Calculated properties

When Pt substituting for Co (next to 4 Al, 4 Co and 4 Ta) in Ta2Co3Al3 [P-4m2] (1 in 12) is calculated with PBEsol, the DOS within ~0.4 eV of EF is 0.955 states/eV per atom, the spin polarization near the Fermi level is -1.79 % and the maximum local spin moment is 0.793 Bohr magnetons.
When Pd substituting for Ir (13-fold site) in Ti2Ir6B [P4/mmm] (1 in 24) is calculated with r2SCAN, the substitutional energy is 0.45 eV.
When MoCu3RuNi3 [Pmm2] is calculated with r2SCAN, the polycrystalline transverse sound velocity is 2.545 km s⁻¹ and the θD^el is 373.1 K.
We ran PBEsol on SrSc2O4 [Cmcm] and found that its volume is 12.4 Å^3/atom.
We ran r2SCAN+SOC on the (11-20) surface of BaPd2Ga [R-3m] (4.4 Å film) and found that its E_surf is 0.91 J/m^2.
When Vac_S^0 (site 2 of 3) in Pt2Ti2S3Se5 [Pm] (24 atoms/cell) is calculated with GFN1-xTB (tight binding), the DOS within ~0.4 eV of EF is 1.195 states/eV per atom.
When Al4GaP2As3 (11-20) [R3m] (d_slab = 5.9 Å) is calculated with PBEsol, the E_surf is 0.90 J/m^2.
When Ca_Rb in SnCdRb2Cl6 [R-3] (1 out of 8) is calculated with r2SCAN, the volume change per atom is 0.366 %.